Computed values

Q: What does PBEsol give for Hf2NbTe2 in I4/mmm?
A: The minimum eigenvalue of the electron-phonon resistivity tensor ρ_e-ph at 300 K is 22.17 uOhm cm, the ratio of the resistivity along the least conductive direction to that along the most conductive is 3.34, the phonon contribution to the electrical resistivity at 77 K (Ziman formula) is 4.94 uOhm cm, the temperature coefficient of the phonon-limited resistivity at 300 K is 0.356 % per K, the τ_Drude(300 K) is 12.7 fs and the Drude plasma frequency ω_p from PBEsol is 3.65 eV.